Simulation summary

With RPA, on RPBE's structures, we obtain for the (001) surface of MgPd8H6 (P-1) a ΔE_ads of CO at the RPA level of -0.87 eV.

Calculations on the (113) surface of Ti2GaSi3 (Amm2) with RPA, on RPBE's structures yield a ΔE_ads of CO at the RPA level of -1.02 eV.

With RPA, on RPBE's structures, we obtain for the (11-20) surface of Cu3In2 (P-3m1) (remark: relaxed again to a volume 8% larger than its try's) a ΔE_ads of CO at the RPA level of -0.59 eV.

With RPA, on RPBE's structures, we obtain for the (11-21) surface of LaRh3Ga2 (P6/mmm) a ΔE_ads of CO at the RPA level of -1.60 eV.